First-principles data

According to rVV10, CuPbSeTe (Amm2) has a density of 7.362 g/cm³, an average nearest-neighbor distance ⟨d_NN⟩ of 2.677 Å, a unit-cell parameter a of 3.881 Å, a lattice parameter b of 3.850 Å, a cell parameter along the c axis of 14.41 Å and an average of the 5 shortest interatomic distances from the Cu site of 2.732 Å.
According to DFT (r2SCAN), IrCu2Al (P2/m) has a density of 11.24 g/cm³, an average nearest-neighbor distance ⟨d_NN⟩ of 2.535 Å, a unit-cell parameter a of 4.170 Å, a lattice parameter b of 2.883 Å, a cell parameter along the c axis of 4.340 Å and a β (conventional cell) of 101.3 deg.
According to hybrid DFT (HSE06), Ca2AlBiO6 (I4/m) has a density of 5.832 g/cm³, an average nearest-neighbor distance ⟨d_NN⟩ of 2.031 Å, a unit-cell parameter a of 5.437 Å, a cell parameter along the c axis of 7.939 Å and an average of the 8 shortest interatomic distances from the Ca site of 2.582 Å.
At the DFT (r2SCAN) level, Hf2Ag (I4/mmm) shows a density of 12.58 g/cm³, an average nearest-neighbor distance ⟨d_NN⟩ of 3.001 Å, a unit-cell parameter a of 3.205 Å and an average of the 12 shortest interatomic distances from the Hf site of 3.085 Å.